First-principles data

Zn_Ga in GaHfNi (space group P-62m) (site fraction 1/9) was studied in r²SCAN, where its DOS near EF (about ±0.4 eV) equals 0.387 states/eV per atom.
Ru substituting for Cr in TiCr2 (space group Fd-3m) (1 in 16) was studied in MS-B86bl, where its DOS near EF (about ±0.4 eV) equals 0.652 states/eV per atom.
Within HSE06, neutral Va_Sb (8-fold site) in La4O4Sb3 (space group C2) (simulation box of 33 atoms) (remark: doubtful: the average over energy may be far from the value at the Fermi level itself, and can even change the other way) is found to have a DOS near EF (about ±0.4 eV) of 0.093 states/eV per atom.
Within r²SCAN, Li_Zr in SZr (space group P4/nmm) (x_Li = 12.5%) is found to have a DOS near EF (about ±0.4 eV) of 0.469 states/eV per atom.
Al5Ni2Pt2Ru (space group P4mm) was studied in PBEsol, where its DOS near EF (about ±0.4 eV) equals 0.393 states/eV per atom.
Within r²SCAN, Cu substituting for Ag in Ag2ZnIn (space group I4/mmm) (1 in 16) is found to have a DOS near EF (about ±0.4 eV) of 0.271 states/eV per atom.
Nb_Ta in HfSeTa (space group P4/nmm) (site fraction 1/8) was studied in r²SCAN+D3(BJ), where its DOS near EF (about ±0.4 eV) equals 0.524 states/eV per atom.
Neutral Va_Sn (site 4 of 4) in Ge11SiSn4 (space group P3m1) (simulation box of 48 atoms) was studied in rSCAN (remark: doubtful: a label or description may not fit the structure that was computed), where its DOS near EF (about ±0.4 eV) equals 0.142 states/eV per atom.
MnPt2Zr (space group I4/mmm) was studied in PBEsol, where its DOS near EF (about ±0.4 eV) equals 0.680 states/eV per atom, its spin polarization near the Fermi level equals -45.16 % and its maximum site-projected spin moment equals 3.381 μB.
Within PBEsol, Al2Co6NbRh6Ta (space group Imm2) is found to have a DOS near EF (about ±0.4 eV) of 1.165 states/eV per atom, a shear modulus (VRH average) of 100.9 GPa, a VRH Young's modulus of 267.1 GPa, a highest Γ-point phonon frequency of the simulation cell of 329.8 cm^-1, an excess enthalpy over a mechanical mixture of Amm2 TaRh3Co3Al and Amm2 NbRh3Co3Al of 0.035 meV/atom and a ν_VRH of 0.324.
Al2GaIr6Zn3 (space group Cmmm) was studied in HSE06, where its DOS near EF (about ±0.4 eV) equals 0.182 states/eV per atom and its excess enthalpy over a mechanical mixture of P4/mmm Ir2ZnAl and P4/mmm Ir2ZnGa equals 0.346 meV/atom.
Hf2MoN3 (space group P-6m2) was studied in SG4, where its DOS near EF (about ±0.4 eV) equals 0.537 states/eV per atom.
Within PBEsol, As4LaY3 (space group Cmmm) is found to have a DOS near EF (about ±0.4 eV) of 0.138 states/eV per atom.
Within optB88-vdW, neutral Va_Cu in CuPZr4 (space group P4/mcc) (simulation box of 24 atoms) is found to have a DOS near EF (about ±0.4 eV) of 0.936 states/eV per atom.
Neutral Va_Pt in Co2PtY5 (space group Fmmm) (simulation box of 32 atoms) was studied in OFR2, where its DOS near EF (about ±0.4 eV) equals 1.013 states/eV per atom.
Within optB88-vdW, Sc4RhPd2In (space group R-3m) is found to have a DOS near EF (about ±0.4 eV) of 0.688 states/eV per atom.